- pristine monoclinic ZrO₂(-111) slab after adding 5.3 HBr per nm² as adsorbate, lateral cell area of 1.33 nm²: r²SCAN+rVV10 (remark: a rebuilt layer, which a real surface needn't reach) highest occupied level of the slab's upper half (relative to vacuum) -7.27 eV, lowest unoccupied level of the slab's upper half (relative to vacuum) -4.07 eV
- amorphous oxide of In and Zn in the atomic ratio 1:5, Zn atom (neighbours O at 1.93, 1.96, 2.16 and 2.18 Å; H at 1.64 Å; nearest metal Zn at 2.83 Å; 1.64 Å from the defect) at interstitial H (charge 0; as H on metal; nearest metals Zn at 1.6 Å, Zn at 1.8 Å, In at 2.7 Å, Zn at 2.9 Å and Zn at 2.9 Å): HSE06 on r²SCAN geometries (remark: a learned potential made the glass; the structure isn't a minimum in HSE06; this form is never the stable one in HSE06) net s spin on the atom (in its PAW sphere) -0.001 electrons, net p spin on the atom (in its PAW sphere) 0.006 electrons, net d spin on the atom (in its PAW sphere) 0.063 electrons
- F on O's site in amorphous In-Ga-Zn oxide (In:Ga:Zn = 1:1:4), at an O site originally bonded to Ga at 1.84 Å, Zn at 1.99 Å, In at 2.18 Å, Zn at 2.25 Å: HSE06 (relaxed in HSE06) (remark: a learned potential made the glass; not checked against measurements; one site in one model; in a larger cell the conduction band may take its electrons) transition level below conduction band (+1/-1) -0.29 eV
- alpha-aluminium trifluoride [R-3c, rhombohedral], C interstitial: DD-RSH-CAM (remark: a lower state may be missing; a charge may not be stable; this method missed its lab check on levels) zero phonon line (electron capture at charge +1) 7.86 eV, relaxation energy (electron capture at charge +1) 2.45 eV, mean phonon energy (electron capture at charge +1) 117 meV, lower bound on the Huang Rhys factor (electron capture at charge +1) 20.9, classical barrier to nonradiative capture (electron capture at charge +1) 2.99 eV, emission peak if radiative (electron capture at charge +1) 5.41 eV
- C-type scandium sesquioxide, N substitutional on O, most stable geometry for each charge state: HSE06 (remark: not checked against measurements) relaxation volume (charge -1, Fermi level at the valence band top) 3.2 Å³, relaxation volume (charge -1, Fermi level at the conduction band bottom) 1.9 Å³, slope of the formation energy with tensile biaxial strain in the (001) plane (charge -1, Fermi level at the valence band top, minimum over orientations) -46 meV/%, slope of the formation energy with tensile biaxial strain in the (001) plane (charge -1, Fermi level at the valence band top, maximum over orientations) -37 meV/%, slope of the formation energy with tensile strain under uniaxial stress along [110] (charge -1, Fermi level at the valence band top, minimum over orientations) -24 meV/%, slope of the formation energy with tensile strain under uniaxial stress along [110] (charge -1, Fermi level at the valence band top, maximum over orientations) -8 meV/%
- Si(110) surface with each topmost Si atom bonded to one H atom, etch step Cl2(g) → Cl (on a further H) + Cl (on the site's own Si and its neighbour Si), with the surface's Si-Si (the named bond) and Si-H parted, which frees HCl (the first reaction of Cl2 near the Si-Si chain bond of (*Si)(*SiH)SiCl2; once the site has reacted with 1 HCl), periodic slab with a lateral area of 1.25 nm²: rev-vdW-DF2//r²SCAN+rVV10 (remark: r2SCAN+rVV10 missed its lab check on barriers; another bond may react more easily) activation barrier (from the adsorbed state) 0.32 eV, transition-state energy (relative to the separated reactants) 0.04 eV, reverse barrier 0.74 eV, overall barrier (largest rise from any state to a later one) 0.32 eV
- SiH3F adsorbed on Mo(110): r²SCAN+rVV10//rev-vdW-DF2 (remark: the same calculation in rev-vdW-DF2 missed its lab check on binding energies) harmonic free energy of adsorption at 10 Pa (200 °C) -1.67 eV, harmonic free energy of adsorption at 10 Pa (300 °C) -1.42 eV, harmonic free energy of adsorption at 10 Pa (400 °C) -1.17 eV
- clean W(110), etch step CCl4(g) → CCl (on 3 W) + 3 Cl (each on 3 W) (CCl4 breaking its C-Cl bond), lateral cell area of 1.13 nm²: r²SCAN+rVV10 zero-point correction to the reaction energy (from the separated reactants to the product) -0.01 eV
- O-deficient site (V_O) with added Cl close to the a-SiO₂/a-InGaZnO₄ interface, distance from interface 1 into the amorphous InGaZnO₄: 1.3 Å: r2SCAN (remark: one site in one model; a lower structure may be missing; not checked against measurements) binding energy (positive if bound) relative to a free Cl atom (Fermi level at the VBM of amorphous InGaZnO4) 1.61 eV, binding energy (positive if bound) relative to a free Cl atom (Fermi level at mid-gap of amorphous InGaZnO4) 2.37 eV, binding energy (positive if bound) relative to a free Cl atom (Fermi level at the CBM of amorphous InGaZnO4) 3.12 eV
- O-deficient site (V_O) with added H close to the a-Al₂O₃/a-In₃GaZn₂O₈ interface, distance from interface 2 into the amorphous Al₂O₃: 0.4 Å: HISS (remark: one site in one model; one charge is only metastable; the passivant doesn't stay bonded at the defect; a nearby site is lower; a lower state of another sort isn't counted; includes a wider rearrangement of the stack; its depth differs with its charge; the same calculation in HSE06 missed its lab check) transition level above valence band of amorphous In3GaZn2O8 (+3/+2) 3.58 eV
- gas-phase reaction B(NMe2)(OH)2 → B(OH)2 + NMe2: a collision-limit estimate on r²SCAN-D4//PBE0-D3(BJ) (remark: not checked against measurements) log10 of an upper bound on the high-pressure rate constant in s⁻¹ (200 °C) -30.2, log10 of an upper bound on the high-pressure rate constant in s⁻¹ (300 °C) -21.6, log10 of an upper bound on the high-pressure rate constant in s⁻¹ (400 °C) -15.5
- ferroelectric Pca2_1 Hf₀.₅Zr₀.₅O₂(111) film sandwiched between Ru(0001) electrodes under short-circuit conditions, 6 cation planes thick, ordered alloy, hcp Ru strained to fit the film, abrupt single-domain model, polarization counted from cubic fluorite, with 1/2 O removed for each outermost cation at its top interface, polarized toward the top interface: RPBE on r²SCAN+rVV10 geometries (remark: not checked against measurements; includes any change in the interface's reconstruction) energy change from the stoichiometric interface (relative to O2 at 0 K, uncorrected) 3.05 eV per O removed
- β-Si3N4(0001) with 6.0 OH and 6.0 NH per nm², reaction N-H* + HfI4 → N-HfI3* + HI, 1.50 nm² cell: ωB97M-V//r²SCAN+rVV10 (remark: r2SCAN+rVV10 missed its lab check on barriers; other bonds change too; the saddle may be that of another motion; the slab has a lower form) transition-state energy (relative to the separated reactants) 0.76 eV
- substitutional Nb at the Ni site 0.7 Å below the Si-terminated NiSi₂(111) surface: r²SCAN+rVV10 on rescaled rev-vdW-DF2 geometries (remark: the same calculation in rev-vdW-DF2 missed its lab check on pure metals) substitution energy (Nb taken from solid Nb, Ni returned to ferromagnetic solid Ni) 1.64 eV
- Hf(CH₃O)₃(HCHO) + H₂ abstraction channel of the gas-phase H + Hf(CH₃O)₄ reaction: transition-state theory with Eckart tunneling on ωB97M-V//ωB97X-D3(BJ) (remark: not checked against measurements) log10 of the rate constant in cm³ molecule⁻¹ s⁻¹ (100 °C, high-pressure limit) -12.5, log10 of the rate constant in cm³ molecule⁻¹ s⁻¹ (200 °C, high-pressure limit) -11.9, log10 of the rate constant in cm³ molecule⁻¹ s⁻¹ (300 °C, high-pressure limit) -11.4, log10 of the rate constant in cm³ molecule⁻¹ s⁻¹ (400 °C, high-pressure limit) -11.1
- Ni₅Al₃ [Cmmm, orthorhombic], vacancy on the Ni sublattice, a < b setting: r²SCAN + transition-state theory with r²SCAN vibrations (remark: this method missed its lab check on diffusion in compounds) log10 of the defect's own diffusion coefficient in cm²/s at 300 °C (along a) -14.4